formula; symmetry; system; theory; result
tetragonal LaYTi₂O₆; P4/mmm; cell parameters taken from LaYAl₂O₆; DFT-LDA; density of electronic states g(E) within roughly 0.2 eV on either side of the Fermi level 0.294 states/eV per atom
tetragonal ordered InTe₀.₅Se₀.₂₅S₀.₂₅; I-4m2; (001) in-plane biaxial strain of +4.5%, no out-of-plane cell relaxation; DFT (PBEsol); "density of electronic states g(E) within roughly 0.2 eV on either side of the Fermi level 0.439 states/eV per atom; average in-plane stress (tensile positive) 3.922 GPa"